Within r²SCAN+rVV10//rev-vdW-DF2, IrF<sub>6</sub>(ads) on Si-precovered Ir(211) with an Si areal density of 3.7 × 10^14 cm⁻² (1.09 nm² cell) (remark: the same calculation in rev-vdW-DF2 missed its lab check on clean surfaces; it may split as it lands) is found to have a surface binding energy of the adsorbate, E<sub>b</sub> (negative if bound) of -4.77 eV.

Ni(dmap)2 adsorbed on Ni/Si-terminated NiSi(111) precovered with 5.2 Cl per nm² (1.54 nm² cell, dmap: 1-dimethylamino-2-propoxide) was studied in rev-vdW-DF2 (remark: this method missed its lab check on clean surfaces; the layer rearranges into a higher form than its reference, and a lower one may exist; the search may have missed a lower arrangement of the layer), where its surface binding energy of the adsorbate, E<sub>b</sub> (negative if bound) equals -2.71 eV.

Within RPBE//rev-vdW-DF2, TaI5 adsorbed on Si-terminated TaSi2(10-12) precovered with 6.5 CH3 per nm² (1.53 nm² cell) (remark: the same calculation in rev-vdW-DF2 missed its lab check on clean surfaces; the surface itself rearranges; an adsorbed state may be short-lived) is found to have a surface binding energy of the adsorbate, E<sub>b</sub> (negative if bound) of 0.28 eV.

(CH3)2NNH2 adsorbed on the Mo(110) surface at an ethylbenzene precoverage of 1.7 nm⁻² (1.75 nm² cell, PhEt: ethylbenzene) was studied in optB88-vdW//rev-vdW-DF2 (remark: the same calculation in rev-vdW-DF2 missed its lab check on clean surfaces; the search may have missed a lower arrangement of the layer), where its surface binding energy of the adsorbate, E<sub>b</sub> (negative if bound) equals -1.38 eV.

Within RPBE//rev-vdW-DF2, HCOOH* on dmpd-precovered Ru(0001) (1.3 dmpd/nm²) (1.59 nm² cell, dmpd: 2,4-dimethylpentadienyl) (remark: the same calculation in rev-vdW-DF2 missed its lab check on clean surfaces) is found to have a surface binding energy of the adsorbate, E<sub>b</sub> (negative if bound) of -0.10 eV.

RuF5 adsorption on the Ru/Si-terminated CsCl-type RuSi(110) surface bearing 6.2 Cl per nm² (0.97 nm² surface supercell) was studied in optB88-vdW//rev-vdW-DF2 (remark: the same calculation in rev-vdW-DF2 missed its lab check on clean surfaces; the surface itself rearranges; an adsorbed state may be short-lived; the search may have missed a lower arrangement of the layer), where its surface binding energy of the adsorbate, E<sub>b</sub> (negative if bound) equals -3.15 eV and its weakening of adsorption relative to the clean surface (positive if weaker) equals 1.52 eV.

Within ωB97M-V//r²SCAN+rVV10, RuO4 adsorbed on fluorinated rutile TiO2(110), with 5.2 terminal F and 5.2 bridging F per nm² (coverage 0.87 per nm², intact) (remark: not checked against measurements; depends on the slab's thickness; the surface is metastable, as it has a lower form) is found to have an adsorption energy, negative when adsorption is favourable of -0.36 eV.

acetic acid adsorbed on InP(100)-(2×2), ending in P dimers with one H each (coverage 0.72 per nm², intact) was studied in rev-vdW-DF2//r²SCAN+rVV10 (remark: not checked against measurements), where its adsorption energy, negative when adsorption is favourable equals -0.66 eV.

α-cristobalite SiO<sub>2</sub>(101) with 4.9 NH<sub>2</sub> per nm² and adsorbed CO (coverage 0.61 per nm², intact) was studied in HSE06-D3//r²SCAN+rVV10 (remark: not checked against measurements; the surface is metastable, as it has a lower form; at best metastable, as a reacted form is lower in r2SCAN+rVV10), where its adsorption energy, negative when adsorption is favourable equals -0.21 eV.

Within rev-vdW-DF2//r²SCAN+rVV10, EtSH adsorbed on graphite(0001) (coverage 0.77 per nm², intact) (remark: not checked against measurements) is found to have an adsorption energy, negative when adsorption is favourable of -0.34 eV.

Within RPBE//rev-vdW-DF2, H2 adsorbed on Al/Sc-terminated Al3Sc(111) precovered with 8.6 Cl per nm² (1.16 nm² cell) (remark: the same calculation in rev-vdW-DF2 missed its lab check on clean surfaces) is found to have a surface binding energy of the adsorbate, E<sub>b</sub> (negative if bound) of 0.02 eV.

Within rev-vdW-DF2, adsorbed AlF(N(CH<sub>3</sub>)<sub>2</sub>)2 on the aluminum-terminated (10-11) surface of Ni<sub>2</sub>Al<sub>3</sub> (remark: this method missed its lab check) is found to have a surface binding energy of the adsorbate, E<sub>b</sub> (negative if bound) of -3.34 eV and a formation energy relative to Al(s), CH<sub>4</sub>(g), NH<sub>3</sub>(g), HF(g) and H<sub>2</sub>(g) of -1.37 eV.